DFT results

| Crystal | Space group | expt. | Theory | Theoretical density [g/cm3] | ΔE vs. competing phases [meV per atom] | Energy of cohesion [eV per atom] |
|---|---|---|---|---|---|---|
| LiAlSi2O6 | C2/c, monoclinic | density 3.18 g/cm³ (spodumene, single crystal) | DFT (r2SCAN) | 3.17 | 7 | 6.18 |
| Na2SO3 | P-3, trigonal | density 2.63 g/cm³ (printed as specific gravity), cohesive energy 2364 kJ/mol (enthalpy of atomisation at 298 K) | DFT (r2SCAN) | 2.69 | 69 | 4.08 |